First-principles data

Q: What does r2SCAN+rVV10 give for NbAlC(110) surface in P4/nmm (8.9 Å thick layer)?
A: The electron work function is 3.80 eV.

Task: estimate the PBEsol+DMFT result for the (101) surface plane of Z phase (NbCrN) (8.3 Å thick layer).
Answer: calculated Eg 0.00 eV

Q: What does r2SCAN give for Au6CuSn12(0001) surface in R-3 (7.6 Å thick layer)?
A: The specific surface energy is 0.42 J m-2.

Q: What does r2SCAN give for W on the Nb site (WNb) in C40 NbGe2 (substituted fraction x = 1/9)?
A: The length of lattice vector a is 4.964 Å, the unit cell dimension c is 6.760 Å, the average distance from the impurity site to the 10 nearest atoms is 2.774 Å and the change in average atomic volume is -0.792 %.

Q: What does PBEsol give for Ba2Mg4InGa3 in P-4m2?
A: The density of states within about 0.4 eV of the Fermi energy is 0.648 states/eV per atom.

Q: What does r2SCAN give for Ba2AuO2Br(11-20) surface in R-3m (4.3 Å thick layer)?
A: The calculated Eg is 2.65 eV.

Task: estimate the HSE06 result for a (10-10) film of Y3PTe2 (thickness ≈ 11 Å, indices referred to the ordered cell).
Answer: electron work function 3.41 eV

Q: What does PBEsol give for Sc2Zn(100) surface in Pnma (12.3 Å thick layer)?
A: The density of states within about 0.2 eV of the Fermi energy is 0.954 states/eV per atom.

Q: What does r2SCAN give for the (100) surface of YInSe3 in P21/m (7.0 Å film)?
A: The EA is 3.65 eV.

Task: estimate the WC result for PbN3Br(010) surface in Pnma (8.4 Å thick layer).
Answer: E_vac − E_VBM 6.16 eV

Q: What does r2SCAN give for Ni substituting for Co (11-fold site) in MnCo5Ge3 in P63/mcm (1 in 20) (remark: not the ground state)?
A: The length of lattice vector a is 7.016 Å and the average distance from the impurity site to the 11 nearest atoms is 2.544 Å.

Q: What does LDA (VWN) give for Mg2C(111) surface in Fm-3m (9.4 Å thick layer) (remark: doubtful: it includes the strain energy of another functional's geometry)?
A: The specific surface energy is 1.07 J m-2.

Q: What does r2SCAN+D3(BJ) give for a sheet of TaPt2S2Se4 in Cm (1 layer) (remark: doubtful: the k-mesh, or the interpolation on it, may be too coarse)?
A: The density of states within about 0.2 eV of the Fermi energy is 0.481 states/eV per atom.

Task: estimate the r2SCAN result for Ge on the Si site (GeSi) (site 1 of 3) in La2Pt3AgSi4 in P-4m2 (Ge doping level: 12.5%).
Answer: length of lattice vector a 4.340 Å, unit cell dimension c 9.965 Å, average distance from the impurity site to the 4 nearest atoms 2.511 Å and change in average atomic volume 0.827 %

Task: estimate the PET-OMAD-S (machine-learned potential) result for Y3CuZn2 in P4/mmm.
Answer: volume per atom 21.3 Å³/atom

Task: estimate the PET-OMat-S (machine-learned potential) result for Mg5Pt3(101) surface in I4/mcm (11.7 Å thick layer).
Answer: specific surface energy 1.01 J m-2

Task: estimate the MACE-MPA-0 (machine-learned potential) result for Sn4SeS4 in I4/m.
Answer: bulk modulus B 48 GPa

Q: What does r2SCAN+rVV10 give for V3Ru3Ga2 in R3m?
A: The density of states within about 0.2 eV of the Fermi energy is 0.553 states/eV per atom.

Task: estimate the r2SCAN result for Cd on the In site (CdIn) in MgSc2In in P4/mmm (substituted fraction x = 1/8).
Answer: length of lattice vector a 4.595 Å, unit cell dimension c 4.247 Å, average distance from the impurity site to the 12 nearest atoms 3.159 Å and change in average atomic volume -0.108 %

Q: What does r2SCAN give for HfCoSi(001) surface in Pnma (3.5 Å thick layer)?
A: The average nearest-neighbor distance is 2.377 Å, the slab thickness between the outermost nuclei is 2.210 Å and the minimum nearest-neighbour distance is 2.230 Å.

Q: What does PBEsol give for the (11-20) surface of RuNi2Cu in P-6m2 (7.7 Å film)?
A: The calculated Eg is 0.00 eV.

Q: What does M06-SX give for Ir on the Ag site (IrAg) in AgBC4N4 in P-43m (substituted fraction x = 1/4)?
A: The calculated largest energy gap near the Fermi level is 4.309 eV and the calculated energy gap between occupied and unoccupied states is 4.309 eV.

Q: What does r2SCAN give for MgNb2Rh3 in P4/mmm?
A: The ΔEf is -0.49 eV per atom.

Task: estimate the HISS result for In on the Mo site (InMo) in MoP2 in Cmc2_1 (In doping level: 25%).
Answer: density of states within about 0.4 eV of the Fermi energy 0.215 states/eV per atom